Computed values

Crystal; Space group; Case; Theory; Remark; Result
O3Sc2; #60; -; DFT-r2SCAN; doubtful; hole mass (harmonic mean over directions) 1.389 m_e
O2Pb4SeTe; #38; -; DFT (LDA); doubtful: it includes the strain energy of another functional's geometry; formation energy -0.67 eV per atom
O6PtY2Zn; #148; -; DFT-HSE06; -; formation energy -2.32 eV per atom
delafossite CuO2Sc; #166; (0001) biaxial strain, ε = +3%; TPSS; -; electron effective mass 0.74 electron masses
Cu2ZnSi2; C2/m; +1% biaxial strain in the (001) plane; DFT-PBEsol; -; theoretical band gap 0.00 eV
NbW4Mo5; P4/mmm; -; DFT (LDA); doubtful; density of states within about 0.2 eV of the Fermi level 0.587 states/eV per atom
ordered InP0.375Sb0.625; #21; -; DFT-r2SCAN; -; "lattice constant a 3.202 Å; lattice constant b 7.864 Å; lattice constant c 31.78 Å; density 6.724 g/cm³; mean distance to the nearest neighbour 2.878 Å"
ordered Ge0.4Si0.6; #74; (010) biaxial strain, ε = -2%; DFT-r2SCAN; -; "lattice constant a 3.830 Å; lattice constant b 3.949 Å; lattice constant c 27.01 Å; density 3.732 g/cm³; mean distance to the nearest neighbour 2.352 Å; shortest distance from Si to its first shell of neighbours 2.328 Å"